Within r2SCAN, He_i in Lu2YSiC [No. 63] is found to have a change of the cell's net moment with one He atom added of -0.32 μB.

He_i in Ti4Ru7As6 [No. 229] was studied in revTPSS, where its change of the cell's net moment with one He atom added equals 0.00 μB.

Within r2SCAN, interstitial He in Ca4Ir7As6 [Im-3m] is found to have a change of the cell's net moment with one He atom added of 0.00 μB.

Interstitial He in Hf2ZrN [Cmmm] was studied in r2SCAN, where its change of the cell's net moment with one He atom added equals 0.00 μB.

Within r2SCAN, interstitial He in Sr3AlO4F [I4/mcm] is found to have a change of the cell's net moment with one He atom added of 0.00 μB.

Within r2SCAN, He_i in Zr5Ti4N10 [No. 2] is found to have a change of the cell's net moment with one He atom added of 0.00 μB.

Within r2SCAN, He_i in Lu4Al2C5 [No. 2] is found to have a change of the cell's net moment with one He atom added of 0.00 μB.

Within r2SCAN, interstitial He in orthorhombic-I ZrO2 [Pbca] is found to have a change of the cell's net moment with one He atom added of 0.00 μB.

Within r2SCAN, He_i in Ba4PdIn2O8 [No. 139] is found to have a change of the cell's net moment with one He atom added of 0.00 μB.

He_i in Hf5TiO12 [No. 1] was studied in r2SCAN, where its change of the cell's net moment with one He atom added equals 0.00 μB.

Within r2SCAN, He_i in Sc2Hf3P6 [No. 12] is found to have a change of the cell's net moment with one He atom added of 0.00 μB.

He_i in Zr3C2Bi2 [No. 166] was studied in r2SCAN, where its change of the cell's net moment with one He atom added equals 0.00 μB.

Within r2SCAN, He_i in Rh3GaTe [No. 129] is found to have a change of the cell's net moment with one He atom added of 0.00 μB.

Within r2SCAN, He_i in CaPd2O5 [No. 55] is found to have a change of the cell's net moment with one He atom added of 0.00 μB.

He_i in Y6Hf7P14 [No. 148] was studied in r2SCAN, where its change of the cell's net moment with one He atom added equals 0.00 μB.

He_i in Sc2WC2 [No. 15] was studied in r2SCAN, where its change of the cell's net moment with one He atom added equals 0.00 μB.